* NbScHfB6 (space group #187): BLYP average volume per atom 10.0 Å3/atom